Calculated properties

At the RPBE on rescaled rev-vdW-DF2 geometries level, Si adsorbed on Pd(111) (1.7 Si atoms/nm², most stable site) (remark: the same calculation in rev-vdW-DF2 missed its lab check on pure metals) shows an adsorption energy of Si from solid Si, negative for exothermic adsorption of -1.17 eV.

At the r²SCAN level, Y at the (10-11)[1-210] symmetric tilt grain boundary in hcp Ru (one solute atom per 0.66 nm²) (remark: only its sign was checked against measurements) shows a Rice-Wang strengthening energy per solute atom (positive = strengthening, negative = embrittling), solute in its most stable site on either fracture surface of -2.87 eV and a work of separation with solute minus that without, per area (solute at the most stable site of either fracture surface) of -0.70 J/m2.

At the PBEsol on r2SCAN+rVV10 geometries level, a free-standing (112) film of 8 cation layers cut from tetragonal (P42/nmc) Hf0.5Zr0.5O2 (indexed on a 3.6 × 3.6 × 5.2 Å cell, Hf and Zr in alternate planes, with 3 × (O replaced by NH) on each face per 37 Å² cell) (remark: not checked against measurements; it may have no barrier to the lower form; only metastable) shows a specific surface energy (mean of both faces, relative to the crystal and free NH3 and H2O at 0 K) of 2.63 J/m2 and a relative energy (references: monoclinic P21/c bulk, free NH3 and free H2O, 0 K) of 857.8 meV per cation.

According to HISS, N_O-H complex near the a-Al2O3/a-In3GaZn2O8 interface (0.1 Å into the amorphous In3GaZn2O8 from interface 1) (remark: one site in one model; the passivant doesn't stay bonded at the defect; includes a wider rearrangement of the stack; an unsure charge correction; its depth differs with its charge; the same calculation in HSE06 missed its lab check) has an E_t − E_v (+6/+5), a-In3GaZn2O8 of 1.38 eV.

At the rev-vdW-DF2 level, MoBr4* dissociation to MoBr3* + Br* on H/Mo(110) with 10.7 H atoms/nm² (1.12 nm² cell) (remark: this method missed its lab check on clean surfaces' barriers; the clean surface's value is doubtful) shows a TS energy shift, covered minus clean surface, gas-referenced of 2.01 eV.

At the HISS level, Si on N's site next to interstitial H in β-Si3N4 (P63/m) (on the N site with 3 Si neighbours at a mean 1.74 Å, net spin 0 μB at charge +2 and 1 μB at charge +1, in a metastable form at charge +2) (remark: one charge is never the lowest (negative U); the pair isn't bound at some charges; such values missed their lab check) shows a Franck–Condon relaxation energy in charge state +2 after a vertical transition from charge state +1 of 1.56 eV, a Huang–Rhys factor S for relaxation in charge state +2 from the geometry of charge state +1 of 32, an effective phonon energy ħΩ in charge state +2, along the +2/+1 configuration coordinate of 44 meV, a Franck–Condon relaxation energy in charge state +1 after a vertical transition from charge state +2 of 1.87 eV, a Huang–Rhys factor S for relaxation in charge state +1 from the geometry of charge state +2 of 43 and an effective phonon energy ħΩ in charge state +1, along the +2/+1 configuration coordinate of 41 meV.

At the HSE06-D3(BJ)//r2SCAN+rVV10 with a CCSD(T) cluster correction level, the etch step (*Ge)SiHCl2 → *GeH + SiCl2(g) (SiCl2 leaving) on H-Ge(111) surface with each top Ge atom singly terminated (1.25 nm² cell) (remark: r2SCAN+rVV10 missed its lab check on desorption) shows a ΔE_r (final state: separated products) of 2.15 eV.

At the HISS level, the fluorine-on-oxygen substitutional defect in amorphous indium-gallium-zinc oxide (In:Ga:Zn molar ratio of 2:1:1) (at an O site originally bonded to Ga at 1.83 Å, Ga at 1.88 Å, In at 2.12 Å, Fermi level at the conduction band minimum, against ½F2 and ½O2) (remark: a learned potential made the glass; not checked against measurements; one site in one model) shows a formation energy in charge state +1 of 0.14 eV.

According to harmonic transition-state theory on RPBE//rev-vdW-DF2, *Co(CO)3(NO) → *Co(CO)3 + *NO on CoAl(110) (Al/Co-terminated, Co precoverage 17.6 nm⁻²) (0.91 nm² cell) (remark: may include the slab's own magnetism; no saddle was found on the path; may be too fast, as any rise to the separated fragments isn't counted) has a common logarithm of the reaction probability per molecule striking the surface from the gas at 300 °C of -1.4.

According to r²SCAN, an O atom (neighbours Zn at 1.90 Å (which has 4 O), Ga at 1.92 Å (4 O), Zn at 1.96 Å (4 O), In at 2.27 Å (6 O); 2.8 Å from the defect) at an O vacancy (charge +2; the missing O was bonded to 2 In and 1 Zn; nearest metals Zn at 2.4 Å, Zn at 2.6 Å, In at 2.7 Å, In at 3.0 Å and In at 3.1 Å) in amorphous mixed oxide of indium, gallium and zinc in the atomic proportions 2:1:3 (remark: not checked against measurements; a learned potential made the glass; without the cell's charged background, about 0.2 eV higher per unit of positive charge; with the core hole its sign may differ) has an initial-state oxygen 1s core-electron binding energy minus its mean value in the film without defects of 0.57 eV and a defect-induced initial-state shift in the O 1s binding energy of the same atom of 0.36 eV.

At the BEEF-vdW on rev-vdW-DF2 geometries level, an ordered monolayer of the carboxylic acid C8H8O2 (R-COOH → RCOO* + ½ H2, R = benzyl) on pristine Ir(111) (4.49 molecules per nm², 2 per cell) (remark: not checked against measurements; a thicker slab probably binds a little more strongly) shows a per-molecule reaction energy ΔE_r (from the uncoated surface and gaseous reactant, ΔE_r < 0 favorable) of -0.46 eV.

At the PBE0-D3(BJ) on r2SCAN+rVV10 geometries level, the reaction As-Se + NH3 → As-NH2 + H-Se of one molecule with one As-Se bond in As2Se3 in non-crystalline form (at one 2.42 Å bond picked as typical, with the attacked As bonded to 3 Se, and the leaving Se to 2 As at an angle of 100° to the bond) (remark: barely checked against measurements; a learned potential made the glass; probably about 0.2 eV too low, to judge by coupled cluster on molecules) shows a reaction barrier measured from the free molecule and the empty glass of 1.29 eV and a barrier height from the molecule's lowest-energy configuration adjacent to the bond of 1.15 eV.